DFT results

* amorphous SiO<sub>2</sub> grafted with 4.1 Si-CH<sub>3</sub> per nm², one impact of a neutral 35 eV Ar atom, incident normally, aimed 0.1 Å from the middle of the widest space between the top atoms, path passing O 1.7 Å below the top at 1.83 Å and O 2.5 Å below the top at 1.53 Å, slab at 0 K: r2SCAN molecular dynamics (remark: the total energy wasn't well conserved; one trajectory, not a mean; a learned potential made the glass) kinetic energy of all atoms neither sputtered nor reflected at the end of the run (672 fs) 5.55 eV, ΔPE at the last time step (672 fs) 4.35 eV, dissipated energy E<sub>diss</sub> from damping that mimics the surrounding solid (end of run, 672 fs) 25.68 eV